Simulation summary

ordered Ba0.25Ca0.75S [P4/mmm] / MVS / electron band mass: 0.44 m₀
LaNbSe4 [I41/a] / GGA-PBEsol / electron band mass: 1.50 m₀
CuYS2 [P-421m] / MS1 / electron band mass: 0.40 m₀
AuCs5SOSe [P4mm] / DFT-LDA / electron band mass: 0.40 m₀
InGeO3 [P-31m] / mTASK / electron band mass: 0.26 m₀
In2BeSiN4 [I-42m] / DFT-LDA / electron band mass: 0.22 m₀
AlSiTe3 [C2/m] / MVS / electron band mass: 0.49 m₀
FeLiF6 [R-3] / rVV10+U / electron band mass: 5.39 m₀